Q: What does r2SCAN meta-GGA give for Co substituting for Rh at the Σ3 (112)[1-10] symmetric tilt grain boundary in RhAl with the CsCl structure (one solute per 0.87 nm² of GB, occupying the Rh site that is most compressed) (remark: not checked against measurements)?
A: The segregation energy from a substitutional site in bulk RhAl (negative if bound) is 0.10 eV.